First-principles data

According to r²SCAN, Mn(IO3)2 (space group P21) has a potential-well depth of the polar phase (upper limit) of 40.1 meV atom⁻¹ and an energy difference ΔE (non-polar reference minus polar structure) of 40.1 meV atom⁻¹.